DFT results

[RPBE] Al self-interstitial migration along the CsCl-type RuAl Σ3[1-10](112) STGB (remark: not checked against measurements; the defect's lowest form includes an antisite, and might come apart; a path might leave an antisite behind): excess migration barrier over bulk for the easiest direction = 0.03 eV, migration barrier in the easiest direction minus the bulk's, plus the segregation energy = -1.08 eV